Simulation summary

According to ωB97M-V/SMD//B3LYP-D4, the second intermediate in the aqueous cleavage of the Ti-N bond of Ti(NH2)3-NHTi(NH2)3 (a cluster model of a nitrogen-rich nitride of Ti) by HO2⁻ (keeping its O-O bond) (3 further explicit waters, etchant at 1 mol/L, a path on which the metal first binds the new group; at this point: with the bond whole and a new group other than water on the metal) has a Ti-N WBO (bond to leaving group) of 0.47, an IAO atomic charge at the Ti centre of 1.28 e and an intrinsic atomic orbital (IAO) charge of the departing nitrogen of -0.93 e.

According to ωB97M-V/SMD//B3LYP-D4, the second intermediate in the aqueous cleavage of the Ti-N bond of Ti(OOH)(OH)2-NHTi(OH)3 (a cluster model of titanium nitride in peroxide) by H2O2 (keeping its O-O bond) (3 further explicit waters, etchant at 1 mol/L, a path on which the metal first binds the new group; at this point: with the bond whole and a new group other than water on the metal) has a Ti-N WBO (bond to leaving group) of 0.41, an IAO atomic charge at the Ti centre of 1.43 e and an intrinsic atomic orbital (IAO) charge of the departing nitrogen of -0.91 e.